Computed values

We ran sX-LDA on the (100) face of tetragonal Li2O (lithium oxide) [P42/mnm] (10.7 Å thick layer) and found that its theoretical smallest direct gap is 3.331 eV. We ran DFT-LDA on CrTiHfN3 [P3m1] (remark: not the ground state) and found that its DOS within ~0.4 eV of EF is 0.460 states/eV per atom, its spin polarization near EF is 12.66 % and its highest spin moment of any atom is 2.150 μ_B. We ran r2SCAN meta-GGA on inverse Heusler Fe2CoGe and found that its DOS within ~0.4 eV of EF is 0.576 states/eV per atom, its spin polarization near EF is -25.47 % and its highest spin moment of any atom is 2.802 μ_B. We ran GGA-PBEsol on VCrMoMn3 [I4/mmm] and found that its DOS within ~0.4 eV of EF is 1.317 states/eV per atom, its spin polarization near EF is 12.80 % and its highest spin moment of any atom is 0.376 μ_B. In the lab, bulk Ti3Ir (A15, Pm-3n) shows a band gap of 0 eV (a metal, no gap). We ran HSE06 hybrid DFT on orthorhombic Ti3Ir(010) surface [Immm] (4.4 Å thick layer) and found that its theoretical band-gap energy is 0.00 eV. We ran vdW-DF-C09 on tetragonal SrPd2InSn(100) surface [P4/nmm] (9.3 Å thick layer) and found that its workfunction is 3.53 eV. When the point defect Sn_Cd in greenockite (cadmium sulfide) (sublattice concentration 1/24) is calculated with HSE06 hybrid DFT, the substitution energy is 1.63 eV. When the (001) surface of MgB4 [Pnma] (11.1 Å film) is calculated with r2SCAN meta-GGA, the surface energy γ is 2.37 J m⁻². When orthorhombic Nb3W6Ta2Mo [Immm] is calculated with HSE06 hybrid DFT, the DOS within ~0.4 eV of EF is 0.511 states/eV per atom and the alloy formation enthalpy from the Immm parent compounds NbW2Mo and NbW2Ta is -4.646 meV/atom. When the point defect Tl_In (3-fold site) in monoclinic Ba2AgIn2 [C2/m] (sublattice concentration 1/12) is calculated with r2SCAN meta-GGA, the DOS within ~0.4 eV of EF is 0.542 states/eV per atom. When the (11-20) surface of InAl3As3Sb [P3m1] (8.3 Å film) is calculated with DFT-LDA, the ionization potential (IP) is 5.25 eV. Experimentally, Zr2Ag (I4/mmm) has a = 3.246, c = 12.004 Å (MoSi2 type). When Zr2Ag [I4/mmm] is calculated with GGA-PBEsol, the lattice constant a is 3.215 Å and the c-axis length is 11.90 Å. When rhombohedral RuPtAl4 [R-3m] is calculated with GGA-PBEsol, the DOS within ~0.4 eV of EF is 0.453 states/eV per atom. We ran r²SCAN+SOC on the neutral point defect V_Hf (site 3 of 3) in monoclinic Hf3Zr4TiN8 [Cm] (48-atom cell, μi = μi(pure element)) (remark: doubtful: it includes the strain energy of another functional's geometry) and found that its formation enthalpy is 1.97 eV. We ran r2SCAN meta-GGA on the neutral point defect N_i in tetragonal NiAu2Zn [P4/mmm] (32-atom cell, μi = μi(pure element)) and found that its formation enthalpy is 1.87 eV. When the point defect Ti_Sc in hexagonal ScZn2 [P-62m] (sublattice concentration 1/9) is calculated with GGA-PBEsol, the substitution energy is 0.65 eV.